| formula | space group | case | measured | functional | remark | result |
|---|---|---|---|---|---|---|
| (101) Ti4MnBi2 surface | I4/mcm | 8.9 Å film | - | PET-OMat-S (machine-learned potential) | - | surface energy 1.41 J/m2 |
| HfZrPtSe6 | Cm | sheet, 1 layer | - | optB86b-vdW | - | electron affinity 4.86 eV |
| (001) Au2Ag surface | I4/mmm | 12.3 Å film | - | optB86b-vdW | doubtful: it includes the strain energy of another functional's geometry | surface energy 1.13 J/m2 |
| Co6Hf2ZrSi6 | Fmmm | point defect Bi_Si (site 2 of 2), 1 in 18 | - | r²SCAN | - | density of states within about 0.4 eV of the Fermi level 0.521 states/eV per atom |
| (110) PdAsO4 surface | I41md | 4.6 Å film | - | GGA-PBEsol | - | calculated band gap 0.00 eV |
| Zr6TiVN2 | Cm | - | - | GGA-PBEsol | - | density of states within about 0.4 eV of the Fermi level 0.973 states/eV per atom |
| Co2Ge3O8 | C2/m | - | - | r²SCAN | - | largest spin moment on one atom 2.591 μB |
| In6AlGa3P2As8 | C2 | - | - | HSE | - | energy of mixing from In3Al2PAs4 and In3Ga2PAs4 in the Imm2 structure 2.038 meV/atom |
| In2AlGaSe3Te | Pm | - | - | LDA+SOC | - | electron effective mass 0.10 m_e |
| Sr2Pt4Zn3Al | P-4m2 | point defect V_Zn (q = 0) (4-fold site), 40-atom cell, from the pure elements | - | WC | doubtful: it includes the strain energy of another functional's geometry | formation energy 1.77 eV |
| MgCoGe | P4/nmm | (100) surface, 17.3 Å film | - | r²SCAN | - | work function 4.33 eV |
| Mn4LiCo7Si4 | Immm | close pair | - | HSE | - | density of states within about 0.4 eV of the Fermi level 0.228 states/eV per atom; spin polarisation near the Fermi level 27.15 %; net spin moment of the cell 42.93 μB; largest spin moment on one atom 3.670 μB |
| (001) PtGeTe surface | P213 | 9.4 Å film | - | r²SCAN | doubtful: the gap is so narrow that the bands may be crossed or inverted | calculated smallest direct gap 0.251 eV |
| SrNi3O4 | Pm-3n | - | - | AM05 | - | density of states within about 0.4 eV of the Fermi level 0.611 states/eV per atom |
| (001) LaPtGe2 surface | Cmcm | 11.0 Å film | - | HISS | doubtful: it includes the strain energy of another functional's geometry | surface energy 1.07 J/m2 |
| niobium monosulfide (NbS) | P3m1 | point defect Bi_Nb, 1 in 18 | - | rev-vdW-DF2 | doubtful: it includes the strain energy of another functional's geometry | substitution energy 4.46 eV |
| LaCo2Zn5 | - | (010) film, about 7 Å thick (on the ordered crystal's own axes), with Cd for the outermost Zn | - | GGA-PBEsol | - | mean distance to the nearest neighbour 2.509 Å; height between the outermost atoms 6.796 Å; distance from a replaced site to the nearest atom of the rest of the film 2.641 Å |
| TaRhGe | Pnma | - | - | WC | - | density of states within about 0.4 eV of the Fermi level 0.391 states/eV per atom |
| KBS2 | R-3c | - | - | HSE | - | calculated band gap 3.84 eV |
| (010) CuSnBiSe3 surface | P21/m | 8.1 Å film | - | HSE | - | mean distance to the nearest neighbour 2.570 Å; distance between the film's outermost nuclei 6.686 Å; shortest distance between two atoms 2.386 Å |
| Ti2MnRh2CuGa2 | P-4m2 | point defect Rh_Cu (q = 0), 32-atom cell, from the pure elements | - | r²SCAN | - | formation energy -1.28 eV |
| (010) Ta2NbW3 surface | Cmmm | 20.4 Å film | - | HSE | - | work function 4.88 eV |
| full-Heusler Co2FeAl | - | point defect Li_Co, 1 in 16 | - | GGA-PBEsol | - | lattice constant a 5.629 Å; mean distance from the doped site to its 8 nearest neighbours 2.445 Å; change in volume per atom 0.197 % |
| Sc4P2SeS | C2/c | - | - | PET-OMAD-S (machine-learned potential) | - | shear modulus (Hill average) 62.59 GPa; Young's modulus (Hill average) 154.1 GPa; highest zone-centre vibration of the computed cell 365.8 cm⁻¹; energy of mixing from Sc2PSe and Sc2PS in the Pmmn structure 2.852 meV/atom; Poisson's ratio (Hill average) 0.231; longitudinal speed of sound in a polycrystal 6.668 km/s |
| (11-20) VMo2C2 surface | R-3m | 7.4 Å film | - | GGA-PBEsol | - | surface energy 3.29 J/m2 |
| (001) CsAgTeS3 surface | P21/c | 12.2 Å film | bulk CsAgTeS3 (β-KAgTeS3 type): band gap = 2.4 eV | DFT-LDA | - | calculated band gap 0.26 eV |
| CaLaIr4AsP3 | Imm2 | - | - | r²SCAN | - | density 10.18 g/cm³; mean distance to the nearest neighbour 2.522 Å; lattice constant a 5.604 Å; lattice constant b 5.605 Å; lattice constant c 23.17 Å; mean distance from P to its 4 nearest neighbours 2.348 Å |
| high-pressure clinoenstatite (magnesium metasilicate) | C2/c | point defect Sb_Si, 12.5% Sb | - | TASK | - | net spin moment of the cell 0.996 μB; largest spin moment on one atom 0.256 μB |
| Zr2Zn2GaAl | - | (11-20) thin film, about 8 Å thick | - | GGA-PBEsol | - | lattice constant a 6.408 Å; lattice constant b 7.392 Å; mean distance to the nearest neighbour 2.626 Å; height between the outermost atoms 6.745 Å |
| (010) Hf3WC4 surface | C2/m | 6.4 Å film | - | HSE | - | density of states within about 0.2 eV of the Fermi level 0.282 states/eV per atom |
| CoAl5 | P-3m1 | (11-20) surface, 8.4 Å film | - | HISS | - | calculated band gap 0.00 eV |
| (100) SrMg2Sn2 surface | P4/nmm | 9.5 Å film | - | r²SCAN | - | work function 3.51 eV |